DFT results

Q: What does transition-state theory on r2SCAN+rVV10 give for the reaction Ru(EtCp)2 → C14H17Ru* + H* (by C-H scission; Ru(EtCp)2 = bis(ethylcyclopentadienyl)ruthenium) at a full inhibitor layer of trimethoxy(propyl)silane (bound by Si(nPr)(OMe)3 → SiC5H13O2* + CH2O* + ½ H2; 2.0 per nm²) on clean W(110) surface (A = 1.48 nm², P = 10 Pa) (remark: not checked against measurements; the inhibitors move aside, over an unknown barrier; with estimated vibrations)?
A: The Arrhenius activation energy referenced to the adsorbed state at 250 °C is 1.04 eV, the log10 of the forward prefactor in s⁻¹ at 250 °C, with the adsorbed state as the initial state is 12.6, the log10[k(250 °C)/s⁻¹] for the adsorbed precursor state reacting is 2.6, the log10(k_−1/s⁻¹) for the reverse step at 250 °C is 2.3 and the lg of the reactive collision probability at the surface at 250 °C is -6.8.

Q: What does transition-state theory on rev-vdW-DF2//r2SCAN+rVV10 give for the reaction [C4H10O3P]* + Ru(tmm)(CO)3 → [C4H10O3P]Ru(tmm)(CO)2* + CO (Ru(tmm)(CO)3 = tricarbonyl(trimethylenemethane)ruthenium) at a full inhibitor layer of butylphosphonic acid (bound by BuPO3H2 → PC4H10O3* + ½ H2; 5.4 per nm²), less one molecule per cell, on clean Cu(111) surface (A = 1.48 nm², P = 10 Pa) (remark: not checked against measurements; from a constrained structure, not a true saddle; the products lie above the transition state; the reference layer relaxed to a lower form; the top may be a constrained point on the way into the layer; with estimated vibrations)?
A: The Arrhenius activation energy referenced to the adsorbed state at 250 °C is 3.16 eV, the log10[k(250 °C)/s⁻¹] for the adsorbed precursor state reacting is -18.4 and the lg of the reactive collision probability at the surface at 250 °C is -36.5.

Task: estimate the transition-state theory on rev-vdW-DF2//r2SCAN+rVV10 result for the reaction [C4H9O3P]H* + MoF6 → [C4H9O3P]MoF5* + HF at a full inhibitor layer of butylphosphonic acid (bound by BuPO3H2 + OH* → PC4H10O3* + H2O; 3.4 per nm²) on a-SiO2 (4.1 OH/nm²) (A = 1.45 nm², P = 10 Pa) (remark: not checked against measurements; from a constrained structure, not a true saddle; one patch of a glass that a learned potential made; the products lie above the transition state; the slab has a lower form; the top may be a constrained point on the way into the layer; with estimated vibrations).
Answer: Arrhenius activation energy referenced to the adsorbed state at 400 °C 0.80 eV, log10[k(400 °C)/s⁻¹] for the adsorbed precursor state reacting 7.2 and lg of the reactive collision probability at the surface at 400 °C -6.5

Task: estimate the transition-state theory on r2SCAN+rVV10 result for the reaction C6H6N* + NH3 → aniline + NH2* at a full inhibitor layer of aniline (bound by aniline → C6H6N* + ½ H2; 1.9 per nm²) on clean Ru(0001) surface (A = 1.57 nm², P = 10 Pa) (remark: this method missed its lab check on layers' densities and losses).
Answer: Arrhenius activation energy referenced to the adsorbed state at 250 °C 0.20 eV, log10 of the forward prefactor in s⁻¹ at 250 °C, with the adsorbed state as the initial state 12.8, log10[k(250 °C)/s⁻¹] for the adsorbed precursor state reacting 10.8, log10(k_−1/s⁻¹) for the reverse step at 250 °C 13.0, EA (Arrhenius) for volatile product desorption at 250 °C 2.82 eV and log10 of the pre-exponential of the product desorption step in s⁻¹ at 250 °C 19.5

Task: estimate the transition-state theory on HSE06-D3(BJ)//r2SCAN+rVV10 result for the reaction O-H* + hexyne → O-(hexyne·H)* (hexyne = 3-hexyne) on β-Si3N4(0001) with 6.0 OH and 6.0 NH per nm² (1.50 nm² cell, gas at 10 Pa) (remark: r2SCAN+rVV10 missed its lab check on sticking probabilities; the slab has a lower form).
Answer: Arrhenius activation energy referenced to the adsorbed state at 250 °C 1.87 eV, log10[k(250 °C)/s⁻¹] for the adsorbed precursor state reacting -5.4, log10(k_−1/s⁻¹) for the reverse step at 250 °C -12.3 and lg of the reactive collision probability at the surface at 250 °C -16.9

Task: estimate the transition-state theory on rev-vdW-DF2//r2SCAN+rVV10 result for the reaction O-H* + MoCl5 → O-MoCl4* + HCl at a full inhibitor layer of iodoethane (bound by EtI + H* → C2H5* + HI; 4.5 per nm²), less one molecule per cell, on amorphous Al2O3 with 7.2 OH per nm² (1.11 nm² cell, gas at 10 Pa) (remark: not checked against measurements; one patch of a glass that a learned potential made; the slab has a lower form; with estimated vibrations).
Answer: Arrhenius activation energy referenced to the adsorbed state at 400 °C 0.63 eV, log10[k(400 °C)/s⁻¹] for the adsorbed precursor state reacting 6.9, log10(k_−1/s⁻¹) for the reverse step at 400 °C 7.6 and lg of the reactive collision probability at the surface at 400 °C -6.1

Q: What does transition-state theory on optB88-vdW//r2SCAN+rVV10 give for the reaction O-H* + Hf(NMe2)4 → O-Hf(NMe2)3* + HNMe2 (Hf(NMe2)4 = tetrakis(dimethylamido)hafnium) at a full inhibitor layer of trimethoxy(propyl)silane (bound by Si(nPr)(OMe)3 + H* → SiC5H13O2* + CH4O; 2.0 per nm²) on amorphous TiO2 with 4.1 OH per nm² (1.46 nm² cell, gas at 10 Pa) (remark: not checked against measurements; from a constrained structure, not a true saddle; one patch of a glass that a learned potential made; other bonds change too; the top may be a constrained point on the way into the layer; with estimated vibrations)?
A: The Arrhenius activation energy referenced to the adsorbed state at 250 °C is 0.62 eV, the log10[k(250 °C)/s⁻¹] for the adsorbed precursor state reacting is 3.3, the log10(k_−1/s⁻¹) for the reverse step at 250 °C is 0.7 and the lg of the reactive collision probability at the surface at 250 °C is -5.1.

Q: What does transition-state theory on optB88-vdW//r2SCAN+rVV10 give for the reaction MoO2(acac)2 → C10H13MoO6* + H* (by C-H scission; MoO2(acac)2 = bis(acetylacetonato)dioxomolybdenum) at a full inhibitor layer of (dimethylamino)trimethylsilane (bound by SiMe3(NMe2) → SiC5H14N* + ½ H2; 2.0 per nm²), less one molecule per cell, on clean Mo(110) surface (A = 1.54 nm², P = 10 Pa) (remark: not checked against measurements; its electronic state is in doubt; with estimated vibrations)?
A: The Arrhenius activation energy referenced to the adsorbed state at 250 °C is 0.22 eV, the log10[k(250 °C)/s⁻¹] for the adsorbed precursor state reacting is 11.0, the log10(k_−1/s⁻¹) for the reverse step at 250 °C is 6.8 and the lg of the reactive collision probability at the surface at 250 °C is 0.0.

Task: estimate the transition-state theory on r2SCAN+rVV10 result for the reaction Mo(NtBu)2(NMe2)2 → Mo(NtBu)2(NMe2)* + NMe2* (Mo(NtBu)2(NMe2)2 = bis(tert-butylimido)bis(dimethylamido)molybdenum) at a full inhibitor layer of aniline (bound by aniline → C6H6N* + ½ H2; 4.5 per nm²) on bare TiN(100) (1.78 nm² cell, gas at 10 Pa) (remark: not checked against measurements; from a constrained structure, not a true saddle; its electronic state is in doubt; with estimated vibrations).
Answer: Arrhenius activation energy referenced to the adsorbed state at 250 °C 5.44 eV, log10 of the forward prefactor in s⁻¹ at 250 °C, with the adsorbed state as the initial state 8.6 and log10[k(250 °C)/s⁻¹] for the adsorbed precursor state reacting -43.9

Task: estimate the transition-state theory on r2SCAN+rVV10 result for the reaction O-H* + HfI4 → O-HfI3* + HI at a full inhibitor layer of butanethiol (bound by BuSH + OH* → C4H9S* + H2O; 3.3 per nm²), less one molecule per cell, on amorphous HfO2 with 6.7 OH per nm² (1.19 nm² cell, gas at 10 Pa) (remark: not checked against measurements; an unconfirmed saddle; one patch of a glass that a learned potential made; with estimated vibrations).
Answer: Arrhenius activation energy referenced to the adsorbed state at 250 °C 0.76 eV, log10 of the forward prefactor in s⁻¹ at 250 °C, with the adsorbed state as the initial state 13.1, log10[k(250 °C)/s⁻¹] for the adsorbed precursor state reacting 5.8, log10(k_−1/s⁻¹) for the reverse step at 250 °C 11.4 and lg of the reactive collision probability at the surface at 250 °C 0.0

Task: estimate the transition-state theory on HSE06-D3(BJ)//r2SCAN+rVV10 result for the reaction Cl* + BuSH → SBu* + HCl (BuSH = butanethiol) on Cl-terminated Si(100)-(2×1), one Cl per surface dimer atom (A = 1.18 nm², P = 10 Pa) (remark: r2SCAN+rVV10 missed its lab check on sticking probabilities; the saddle covers only part of the step).
Answer: Arrhenius activation energy referenced to the adsorbed state at 250 °C 0.67 eV, log10[k(250 °C)/s⁻¹] for the adsorbed precursor state reacting 4.4, log10(k_−1/s⁻¹) for the reverse step at 250 °C 9.6 and lg of the reactive collision probability at the surface at 250 °C -9.4

Q: What does transition-state theory on HSE06-D3(BJ)//r2SCAN+rVV10 give for the reaction O-[C4H12NSi]* + Zr(NMe2)4 → O-Zr(NMe2)3* + [C4H12NSi]NMe2* (Zr(NMe2)4 = tetrakis(dimethylamido)zirconium) at a full inhibitor layer of bis(dimethylamino)dimethylsilane (bound by SiMe2(NMe2)2 + H* → SiC4H12N* + C2H7N; 2.3 per nm²) on hydroxylated monoclinic ZrO2(-111) with 4.5 bridging OH nm⁻² (A = 1.33 nm², P = 10 Pa) (remark: not checked against measurements; from a constrained structure, not a true saddle; the reference layer relaxed to a lower form; with estimated vibrations)?
A: The Arrhenius activation energy referenced to the adsorbed state at 250 °C is 4.05 eV, the log10[k(250 °C)/s⁻¹] for the adsorbed precursor state reacting is -32.2 and the lg of the reactive collision probability at the surface at 250 °C is -45.6.